Simulation summary

crystal; symmetry; theory; distance to the next valence band [eV]
CeCl₃F; C2/m; r2SCAN+rVV10; 0.00
CuAl₅Se₈; C2; r2SCAN; 0.01